{"formula": "BaCu2HfS4", "sg": "I222", "case": "-2.4% uniaxial strain along [100]", "xc": "r²SCAN", "distance from hafnium to the furthest atom in its first coordination sphere [Å]": 2.400, "strain averaged over the two transverse directions [%]": 0.904}
{"formula": "HfZrO4", "sg": "Pmmn", "xc": "PBEsol", "distance from hafnium to the furthest atom in its first coordination sphere [Å]": 2.065}
{"formula": "cotunnite HfO2", "sg": "Pnma", "xc": "r²SCAN", "distance from hafnium to the furthest atom in its first coordination sphere [Å]": 2.559}